Relaxed structures from a DFT study of P on Si's site near the interface of SiO2 on Si0.75Ge0.25(001) strained to Si

They can include metastable forms and reference structures, such as a clean host or a free molecule. Learned potentials proposed many of the starting structures, and made any amorphous part.

A periodic cell (Ge40H12O138PSi225, charge -1), relaxed in HSE06:
416
Lattice="10.8886 10.8886 0 -10.8886 10.8886 0 0.5327 0.1803 30.2467" pbc="T T T"
O -8.053 8.195 0.17
O 2.835 8.195 0.157
O -2.546 2.702 0.257
O -2.552 13.6 0.273
Si 1.681 7.096 0.595
Si -6.93 9.315 0.642
Si 3.965 9.311 0.623
Si -6.429 15.012 0.624
Si 4.43 14.985 0.64
Si 1.683 17.983 0.606
Si -9.573 12.16 0.714
Si 1.299 12.174 0.72
Si -1.431 3.773 0.84
Si -3.416 7.375 0.785
Si -1.721 9.107 0.761
Si -3.62 12.446 0.777
Si 7.275 12.435 0.756
Si -3.408 18.27 0.779
Si -1.706 19.998 0.758
Si -1.439 14.672 0.854
Si 2.854 5.421 1.839
Si 5.602 8.206 1.95
Si 2.842 16.301 1.852
Si -2.552 5.516 1.983
Si -5.289 8.203 1.959
Si 0.116 8.199 1.97
Si -8.045 10.921 1.987
Si 2.845 10.923 1.963
Si -2.556 16.415 1.991
Si 0.119 19.088 1.981
Si -2.575 10.849 2.109
Si 8.318 10.85 2.104
Si 5.704 13.638 2.054
Si -5.19 13.653 2.061
Si 0.069 2.602 2.173
Si 0.068 13.507 2.183
Si 1.525 4.074 3.304
Si -6.674 6.781 3.267
Si 4.217 6.788 3.262
Si 1.487 9.557 3.338
Si -6.667 12.302 3.331
Si 4.22 12.294 3.322
Si 1.518 14.968 3.319
Si -3.883 4.146 3.4
Si -1.177 6.811 3.379
Si -9.404 9.556 3.355
Si -4.021 9.558 3.415
Si 6.868 9.558 3.408
Si -3.885 15.044 3.406
Si -1.179 17.704 3.386
Si -1.262 12.184 3.521
Si 9.624 12.182 3.525
Si -8.009 8.176 4.668
Si -2.579 8.195 4.718
Si 2.88 8.183 4.66
Si -8.007 13.66 4.718
Si 2.882 13.653 4.712
Ge 5.543 16.341 4.747
Ge -5.347 16.351 4.747
Si -2.585 19.085 4.718
Si -2.573 2.765 4.792
Ge 0.159 5.417 4.754
Ge 0.14 10.833 4.832
Ge -5.367 10.925 4.79
Ge 5.517 10.92 4.785
Si -2.569 13.656 4.786
Ge 0.154 16.308 4.76
Ge 0.133 21.721 4.844
Ge 1.54 6.849 6.133
Ge -3.942 6.851 6.149
Si -6.726 9.518 6.139
Si 4.159 9.519 6.14
Ge 1.535 17.731 6.138
Si -1.221 4.081 6.179
Si -1.267 9.501 6.186
Ge -9.372 12.302 6.16
Ge -3.955 12.316 6.181
Ge 1.52 12.298 6.156
Ge 6.924 12.309 6.183
Si -6.695 14.989 6.157
Si -1.22 14.965 6.178
Si 4.189 14.979 6.154
Ge -3.944 17.744 6.154
Si -1.278 20.383 6.193
Si -2.583 5.447 7.531
Si 2.876 5.47 7.549
Si -5.345 8.213 7.531
Si 0.12 8.182 7.532
Si 5.539 8.217 7.535
Si -8.041 10.887 7.532
Si -2.587 10.906 7.547
Si 2.847 10.889 7.537
Si -5.339 13.671 7.55
Si -2.58 16.331 7.524
Si 2.866 16.343 7.547
Si 0.108 19.055 7.534
Si 0.122 2.754 7.567
Si 8.288 10.898 7.551
Si 0.123 13.634 7.562
Si 5.533 13.658 7.554
Si 1.511 4.106 8.897
Si -1.245 6.836 8.878
Si 4.201 6.861 8.921
Si 1.478 9.541 8.896
Si -3.97 9.56 8.889
Si 6.909 9.552 8.905
Si -6.709 12.299 8.861
Si -1.259 12.289 8.922
Si 4.167 12.291 8.886
Si 9.621 12.286 8.911
Si -3.938 14.993 8.902
Si 1.502 14.977 8.902
Si 6.929 14.989 8.894
Si -1.247 17.698 8.887
Si 4.193 17.74 8.903
Si 1.473 20.416 8.878
Si -2.596 8.202 10.232
Si 8.281 8.175 10.23
Si 2.882 2.772 10.263
Ge 0.116 5.466 10.271
Ge 5.579 5.469 10.295
Si 2.85 8.236 10.294
Ge -5.365 10.944 10.258
Ge 0.102 10.895 10.302
Ge 5.513 10.931 10.284
Ge 10.983 10.88 10.274
Si 2.855 13.646 10.289
Si -2.597 13.663 10.308
Si 8.269 13.654 10.289
Ge 0.101 16.312 10.287
Ge 5.547 16.343 10.29
Si 2.833 19.099 10.273
Ge 1.515 1.402 11.642
Si 9.591 9.494 11.633
Si -6.738 9.595 11.649
Si -1.271 4.123 11.657
Si 4.217 4.1 11.69
Ge 6.976 6.845 11.725
Ge -3.937 6.86 11.673
Ge 1.501 6.855 11.702
Si -1.307 9.532 11.664
Si 4.16 9.595 11.718
Ge -4.018 12.339 11.709
Ge 1.496 12.3 11.712
Ge 6.865 12.332 11.723
Si -1.257 14.985 11.731
Si 4.173 14.99 11.707
Ge 1.498 17.703 11.69
Si 0.112 2.777 12.963
Si 0.04 8.188 13.043
Si -5.365 8.254 12.969
Si 5.557 8.25 13.033
Si 8.218 10.836 12.978
Si -2.687 10.879 13.014
Si 0.025 19.018 13.012
Si -2.585 5.473 13.077
Si 2.914 5.473 13.062
Si -8.046 10.936 13.087
Si 0.105 13.641 13.097
Si 2.85 16.323 13.116
Si 2.841 10.95 13.153
Si -5.359 13.713 13.175
Si 5.493 13.711 13.171
Si -2.56 16.351 13.151
Si 9.59 12.257 14.177
Si 1.493 4.102 14.326
Si -1.361 12.262 14.32
Si 4.227 17.81 14.348
Si 1.41 20.375 14.272
Si 4.269 6.892 14.411
Si -4.047 9.541 14.396
Si 1.397 9.531 14.377
Si -1.283 6.854 14.471
Si 6.909 9.534 14.452
Si -6.741 12.327 14.516
Si 1.453 14.993 14.493
Si 6.933 15.078 14.483
Si -1.197 17.694 14.54
Si 4.137 12.364 14.586
Si -3.917 15.033 14.555
Si 10.877 10.846 15.491
Si -0.04 10.871 15.642
Si 8.343 13.585 15.638
Si 2.803 8.207 15.696
Si 2.761 19.076 15.664
Si 2.941 3.013 15.825
Ge 0.165 5.453 15.756
Ge -5.169 5.788 15.841
Si 8.319 8.224 15.845
Si -2.648 8.264 15.796
Ge 5.77 5.74 15.925
Ge -5.367 10.906 15.856
Ge 5.575 10.95 15.865
Si -2.528 13.625 15.858
Si 2.936 13.902 15.987
Ge 0.035 16.216 15.997
O 1.025 0.923 16.309
O 0.907 12.026 16.306
Si -0.862 3.668 16.92
Si 4.082 4.602 17.037
Si 9.45 9.869 17.026
Si 1.758 6.632 17.068
Si -6.976 9.618 17.075
Si 4.04 9.592 17.087
Si -1.523 9.81 17.113
Si -3.705 12.046 17.136
Si 7.277 12.103 17.093
Si 4.127 15.559 17.086
Si 1.723 17.519 17.065
O 2.257 2.715 17.342
Si 0.769 2.079 17.411
Ge 7.091 7.099 17.549
Ge -3.981 7.22 17.497
O 2.256 13.602 17.502
O 2.942 5.644 17.598
O -2.619 10.913 17.648
O 8.374 10.986 17.595
Si 0.721 13.036 17.58
Si -1.124 14.538 17.6
O 2.965 16.59 17.634
H -7.896 10.559 17.767
H 3.137 10.49 17.863
H -1.325 4.051 18.264
O -6.265 14.645 18.309
O -0.568 20.223 18.326
O 1.037 7.278 18.372
O -0.975 8.999 18.434
O -4.422 12.732 18.436
O 6.749 12.97 18.368
O 4.956 14.948 18.352
O 1.128 18.371 18.353
Si 5.46 8.532 18.575
Si -5.605 8.578 18.616
H -1.792 13.621 18.603
O -1.393 15.903 18.604
O 0.352 1.376 18.804
O 0.416 12.027 18.827
O -3.851 15.246 19.049
Si -0.304 7.703 19.146
Si -4.964 14.11 19.074
Si 6.254 14.336 19.077
P -0.22 18.829 19.095
O -3.402 4.506 19.158
O -1.329 6.436 19.166
Si -2.792 16.452 19.204
Si -2.906 6.049 19.373
O 6.015 9.841 19.427
O -5.06 9.86 19.502
O -6.144 7.507 19.749
O 4.781 7.55 19.704
Si 0.02 1.449 20.372
Si 0.024 12.082 20.384
O 0.507 19.427 20.412
O 0.14 8.133 20.641
O -5.374 13.878 20.6
O 5.779 13.976 20.563
O -1.572 11.994 20.718
O 9.322 12.176 20.7
O -2.796 16.847 20.818
O 0.521 2.879 20.894
Si 5.732 10.383 20.928
O -3.115 6.332 20.977
Si -5.29 10.343 21.03
O 0.685 10.752 21.045
O 4.689 11.612 21.017
O 0.618 13.456 20.964
O -10.118 11.102 21.118
O -6.35 11.54 21.228
Si 4.754 7.629 21.317
O 3.222 13.752 21.282
Si -6.312 7.585 21.358
O 7.113 10.916 21.536
Si 4.706 13.173 21.45
Si 0.198 20.537 21.544
O 1.733 5.075 21.598
Si 0.018 9.403 21.63
O -3.875 10.86 21.588
Si -6.334 13.108 21.618
O -7.834 13.653 21.557
O 9.477 9.775 21.722
O 1.591 15.797 21.661
O 3.051 18.086 21.706
O 3.253 7.288 21.795
O -5.902 9.077 21.842
O 5.143 9.135 21.779
Si -2.314 11.089 21.841
Si 8.661 11.173 21.794
Si 1.758 14.177 21.833
Si 1.642 3.47 21.879
O -1.566 9.655 21.882
O 5.802 6.585 21.952
O -5.371 6.55 22.155
Si -3.632 16.828 22.226
Si -3.855 6.064 22.394
Si 2.483 6.115 22.575
Si 2.322 16.925 22.553
O -3.854 4.503 22.845
O -3.826 15.316 22.799
O 0.862 20.104 22.94
O 0.756 9.109 23.026
O 5.241 13.373 22.967
O -5.678 13.368 23.075
O -2.143 11.807 23.272
O 8.812 11.796 23.27
O 1.509 13.684 23.348
O 1.136 3.149 23.377
O 3.59 5.23 23.353
O 3.447 16.113 23.379
O -2.945 17.707 23.416
O -3.212 6.923 23.613
O 1.316 17.608 23.61
O 1.497 6.713 23.698
Si -4.631 14.349 23.824
Si 6.236 14.344 23.796
H 1.698 3.384 24.119
H 1.978 14.1 24.074
Si 0.71 19.014 24.119
Si 0.68 8.009 24.194
O -0.836 7.576 24.441
O -0.825 18.763 24.482
O 7.245 13.407 24.636
Si -2.755 12.071 24.729
Si 8.144 12.067 24.704
O -3.635 13.421 24.689
Si -2.231 18.085 24.822
Si 4.008 5.098 24.894
Si -2.298 7.166 24.925
O 5.362 15.198 24.86
O -5.447 15.257 24.893
Si 3.955 15.975 24.889
O 7.235 10.783 25.138
O -3.655 10.787 25.177
O 1.456 19.557 25.429
O 2.823 4.2 25.558
O 4.112 6.556 25.562
O 1.278 8.608 25.552
O 2.789 15.088 25.587
O 4.119 17.429 25.554
O -1.51 12.315 25.73
O 9.369 12.322 25.727
O -2.046 16.715 25.684
O -2.196 5.78 25.767
O 7.888 8.294 25.751
O -2.864 8.361 25.878
O -5.388 8.794 25.965
O 5.423 8.851 25.973
H 2.811 10.56 26.05
Si 6.898 9.528 26.112
H -7.987 10.614 26.135
Si -3.951 9.534 26.164
O 0.81 2.694 26.385
O 0.801 13.568 26.415
Si -6.297 7.631 26.649
Si -8.691 9.431 26.642
Si 4.553 7.659 26.659
Si 2.124 9.419 26.662
Si -0.684 2.224 26.85
Si 2.087 3.568 26.85
Si -0.702 13.123 26.861
Si 2.076 14.439 26.879
O -1.492 3.589 27.211
Si -1.895 5.162 27.229
O -1.501 14.506 27.177
Si -1.864 16.092 27.167
O -7.605 8.37 27.255
O 3.229 8.371 27.263
O 6.972 10.149 27.624
O -7.726 13.509 27.585
O 3.163 13.485 27.59
O -5.546 15.039 27.647
O -3.934 10.163 27.667
O 5.344 15.013 27.661
O 1.661 4.773 27.827
O -5.45 6.804 27.766
O 5.406 6.839 27.778
O 1.115 9.974 27.801
O 1.115 20.805 27.75
O -0.671 6.011 27.9
O 1.666 15.639 27.867
O -0.654 16.913 27.894
O -5.478 12.334 27.984
O 5.416 12.312 27.978
O -3.249 16.295 27.972
O -0.487 1.165 28.066
O -3.242 5.332 28.099
O -0.535 12.08 28.097
Si -6.272 13.714 28.253
Si 4.616 13.686 28.259
Si -4.821 16.343 28.309
Si 6.06 16.31 28.343
Si -4.702 11.115 28.73
Si 6.207 11.09 28.705
Si 0.605 5.528 28.784
Si 0.145 10.782 28.808
Si 11.075 10.754 28.777
Si 0.604 16.42 28.795
O -0.953 9.758 29.429
O 9.97 9.756 29.428
O 1.403 6.729 29.512
O 5.156 10.171 29.528
O 1.405 17.621 29.52
H -3.169 7.319 29.599
O -5.759 10.202 29.552
H -3.149 18.205 29.592
O -3.643 11.822 29.715
O 7.266 11.799 29.693
O -6.432 14.03 29.832
O 4.451 13.996 29.841
O 0.032 4.473 29.853
O 0.011 15.378 29.863
O -5.043 16.24 29.919
O 5.785 16.24 29.942
H 2.411 2.424 30.023
H 2.379 13.301 29.994
O -9.849 11.243 30.053
O 0.963 11.265 30.108
